Calculated properties

Y2Zn2Ga3 in Cmcm by r2SCAN meta-GGA -> absorption cross section per unit volume of a small sphere in water from 400 to 700 nm 12 μm²/μm³, absorption cross section per unit volume of a small sphere in water from 700 to 1350 nm 4.6 μm²/μm³